{"formula": "ZrTeS", "sg": "P-3m1", "xc": "r2SCAN+rVV10", "magnetic moment [μB per atom]": 0.0}
{"formula": "Ti5ON4", "sg": "Immm, No. 71", "xc": "r²SCAN", "magnetic moment [μB per atom]": 0.0}
{"formula": "La7GaNb24O72", "sg": "P1, No. 1", "xc": "GGA-PBEsol", "magnetic moment [μB per atom]": 0.0}
{"formula": "Pb7In16ZrO40", "sg": "Fmm2", "xc": "r²SCAN", "magnetic moment [μB per atom]": 0.0}
{"formula": "Ni3Sn-type Ti3In", "xc": "r2SCAN+rVV10", "magnetic moment [μB per atom]": 0.0}
{"formula": "Ba2CdSb2", "sg": "Cmc2_1, No. 36", "xc": "r2SCAN+rVV10", "magnetic moment [μB per atom]": 0.0}
{"formula": "BiGa3Nb12O36", "sg": "Cm, No. 8", "xc": "r2SCANh", "magnetic moment [μB per atom]": 0.0}
{"formula": "Hg24Cd7TiSe32", "sg": "Cm, No. 8", "xc": "r2SCAN+rVV10", "remark": "the magnetic order is undecided", "magnetic moment [μB per atom]": 0.0}
{"formula": "CaGa2I6", "sg": "P4_2/m, No. 84", "xc": "r2SCAN+rVV10", "magnetic moment [μB per atom]": 0.0}
{"formula": "BaMn8O16", "sg": "P2/c", "xc": "r2SCAN+U", "magnetic moment [μB per atom]": 0.0}
{"formula": "Co5Pt4", "sg": "I4/mmm, No. 139", "xc": "r²SCAN", "magnetic moment [μB per atom]": 1.3}
{"formula": "Mo16FeNi31", "sg": "Fmm2", "xc": "r²SCAN", "remark": "the magnetic order is undecided", "magnetic moment [μB per atom]": 0.0}
{"formula": "Mn2Pd5Au5", "sg": "C2/m, No. 12", "xc": "r2SCAN+rVV10", "magnetic moment [μB per atom]": 0.8}
{"formula": "Ag2HgGeTe2Se2", "sg": "C2", "xc": "HSE06+D3", "magnetic moment [μB per atom]": 0.0}
{"formula": "Y3HfN4", "sg": "R-3m", "xc": "r²SCAN", "magnetic moment [μB per atom]": 0.0}
{"formula": "GdCl2", "sg": "P6_3/mmc, No. 194", "xc": "r2SCAN+rVV10", "remark": "the magnetic order is undecided", "magnetic moment [μB per atom]": 2.7}